| compound | space group | experimental value | functional | result |
|---|---|---|---|---|
| TiTa2N5 | Cmcm | - | DFT-r2SCAN | calculated density 7.98 g cm⁻³; energy relative to the most stable decomposition products 240 meV/atom; atomisation energy per atom 6.67 eV per atom; density of states at the Fermi level 0.44 per eV per atom |
| FeAsO4 | P3121 | FeAsO4 (monoclinic, P21/c): density 4.32 g/cm³ (single crystal, specific gravity) | r2SCAN+U | calculated density 3.66 g cm⁻³; energy relative to the most stable decomposition products 27 meV/atom |
| CsMn6Ni4As2 | I4/mmm | - | DFT-r2SCAN | calculated density 6.20 g cm⁻³; energy relative to the most stable decomposition products 68 meV/atom; atomisation energy per atom 3.77 eV per atom; density of states at the Fermi level 0.51 per eV per atom |
| Ba4RhPd3 | P-3m1 | - | DFT-r2SCAN | calculated density 6.61 g cm⁻³; energy relative to the most stable decomposition products 15 meV/atom; atomisation energy per atom 3.72 eV per atom; density of states at the Fermi level 0.47 per eV per atom |